{"compound": "Sc₃Si₅", "space_group": "P-62m", "method": "r2SCAN+rVV10", "net magnetic moment [μB per atom]": 0.00}
{"compound": "alpha-diplatinum silicide", "method": "r2SCAN", "net magnetic moment [μB per atom]": 0.00}